{"compound": "Ca₆BiO₈", "space_group": "No. 225", "method": "DFT (r2SCAN)", "remark": "the magnetic order is undecided", "largest local moment [Bohr magnetons]": 0.05, "spontaneous magnetization [T]": 0.02, "abs(P(E_F)) [%]": 32}
{"compound": "Fe2Pt3Al", "space_group": "P4/mmm", "method": "DFT (r2SCAN)", "formation energy [eV/atom]": -0.58}
{"compound": "Ta3Ge", "space_group": "I-4", "system": "(310) surface", "method": "DFT (r2SCAN)", "surface energy per unit area [J/m²]": 2.48}
{"compound": "Ta4NiAl", "space_group": "P4/nbm", "method": "DFT (r2SCAN)", "formation energy [eV/atom]": -0.22}
{"compound": "perovskite GdCrO₃", "method": "r2SCAN+U+rVV10, without spin-orbit coupling, at 300 K", "DOS effective mass of electrons m_de [mₑ]": 4.81, "density of states effective mass of holes m_dh [mₑ]": 7.28}
{"compound": "Pd₂Tl", "space_group": "No. 62", "method": "DFT (r2SCAN)", "formation energy [eV/atom]": -0.23}
{"compound": "Al₂WO₆", "space_group": "No. 136", "method": "r2SCAN+U", "surface oxygen vacancy formation energy [eV]": 2.10}
{"compound": "Ge2TeSe", "space_group": "Pm", "system": "interstitial Zn", "method": "the study of a defect (r2SCAN+rVV10, against HSE06's band edges)", "defect formation energy E_f (E_F at midgap, most favorable chemical potentials) [eV]": 2.70, "midgap interstitial formation energy E_form relative to the elemental phase [eV]": 1.53}
{"compound": "AgAlTeSe", "space_group": "No. 24", "method": "an optimally tuned hybrid (PBE-based)", "optimally tuned α_SR [%]": 35.2, "position variance ⟨r²⟩ − ⟨r⟩² of the tuning Wannier function [Å²]": 3.14}
{"compound": "YO", "space_group": "R-3m", "method": "DFT (r2SCAN)", "bulk modulus B_0 [GPa]": 113}
{"compound": "wolframite-type MnMoO₄", "space_group": "No. 13", "measured": "MnMoO4 (monoclinic, C2/m): density = 4.05 g/cm³ (298 K)", "method": "DFT (r2SCAN)", "calculated density [g cm⁻³]": 5.32, "decomposition energy ΔE_d (compound minus competing phases) [meV per atom]": -58, "cohesive energy [eV/atom]": 5.53}
{"compound": "GaAlSe₃(021) slab", "space_group": "No. 9", "method": "DFT (r2SCAN)", "surface energy per unit area [J/m²]": 0.49}
{"compound": "Gd₃As₂Te", "space_group": "No. 164", "method": "r2SCAN+rVV10", "G [GPa]": 49, "Young's modulus [GPa]": 121}
{"compound": "Co₅Ga", "space_group": "No. 12", "method": "DFT (r2SCAN)", "total magnetic moment per atom [μB per atom]": 1.42}
{"compound": "Ca₅Ga₆O₁₄", "space_group": "No. 36", "method": "TASK", "computed difference between the minimum direct gap and the fundamental gap with the TASK functional [eV]": 0.00}
{"compound": "Ca₂Al₃Ge", "space_group": "No. 8", "method": "DFT (r2SCAN)", "calculated density [g cm⁻³]": 2.94, "decomposition energy ΔE_d (compound minus competing phases) [meV per atom]": 79, "cohesive energy [eV/atom]": 3.52, "Fermi-level density of states [per eV per atom]": 0.40}
{"compound": "La₃Pd₄(011̄2) slab", "space_group": "No. 148", "method": "r2SCAN+rVV10", "surface energy per unit area [J/m²]": 1.21}
{"compound": "GdNi₂Sn₂(112) slab", "space_group": "No. 129", "method": "DFT (r2SCAN)", "surface energy per unit area [J/m²]": 1.18}
{"compound": "CoNiSb6", "space_group": "C2/m", "method": "DFT (r2SCAN)", "G [GPa]": 51, "Young's modulus [GPa]": 127}
{"compound": "Sr3AlSb3", "space_group": "Cmce", "method": "the study of doping limits (r2SCAN, against HSE06's band edges)", "E_C − E_F at the n-type doping limit [eV]": -0.10, "E_pin(p-type) − E_VBM [eV]": -0.05, "lower of the n-type and p-type doping limits [eV]": -0.10}
{"compound": "CaNb₂O₆", "space_group": "No. 60", "method": "r2SCAN+rVV10", "bulk modulus B_0 [GPa]": 113}
{"compound": "Sc₆Se₅", "space_group": "No. 12", "method": "DFT (r2SCAN)", "average volume per atom [Å³/atom]": 21.2}
{"compound": "Ca12Fe8Zr7SnSi4O48", "space_group": "P-1", "method": "r2SCAN+U", "formation energy [eV/atom]": -3.06}
{"compound": "HfPd₅(131̄) slab", "space_group": "No. 12", "method": "r2SCAN+rVV10", "surface energy per unit area [J/m²]": 1.89}